DFT results

LDA gives a P dopant on a S site (PS) (site 1 of 3) in orthorhombic Ag2BiAlS4 (space group Pmn21, #31) (x_P = 6.25%) a calculated widest gap near the Fermi level of 0.869 eV and a calculated gap between filled and empty levels of 0.000 eV.